Simulation summary

PET-OMat-S (machine-learned potential) gives cubic KReF6 in Fm-3m, No. 225 (+1% [110] uniaxial strain) a cell volume per atom of 24.0 Å^3/atom.
r2SCAN gives tetragonal Ag2Zn5Al in I4/mmm, No. 139 (initial structure: I4/mmm) a formation energy per atom of 0.03 eV per atom.